DFT results

1. Hf3O5(O2) (space group Immm): r2SCAN+rVV10 net magnetic moment 0.00 μB/atom
2. Co$_{2}$N (space group Cmmm): PBEsol formation energy 0.04 eV/atom
3. AgTiO2 (space group Cmc21): r2SCAN+U density 6.18 g/cm³, energy above competing phases 41 meV/atom
4. BiAsS$_{3}$ (space group P2$_{1}$/c): r2SCAN+rVV10 volume 23.9 Å³/atom